First-principles data

According to GGA-PBEsol, a (100) film of ZrO2 (about 7 Å thick, with Se for the outermost O) has a mean NN distance of 2.184 Å, a vertical height h between the lowest and highest atoms of 7.835 Å and a substituent–host nearest-neighbor distance in the film of 2.671 Å.

At the DFT-LDA level, a (111)-oriented Cs2TeCl6 surface [Fm-3m, no. 225] (5.8 Å thick film) shows a mean NN distance of 2.742 Å, a separation of the film's two opposite outermost atomic planes of 2.888 Å and a shortest interatomic distance d_min of 2.542 Å.

According to r2SCAN meta-GGA, a (0001)-oriented LiZn3 surface [P6_3/mmc, no. 194] (6.4 Å thick film) has a mean NN distance of 2.703 Å, a separation of the film's two opposite outermost atomic planes of 4.713 Å and a shortest interatomic distance d_min of 2.677 Å.

At the PBE+D3(BJ) level, a two-dimensional crystal of Hf2ZrSe6 [C2/m, no. 12] (layer number N = 1) shows a mean NN distance of 2.671 Å, a vertical height h between the lowest and highest atoms of 3.174 Å, a unit-cell parameter a of 3.764 Å and a b-axis length of 19.37 Å.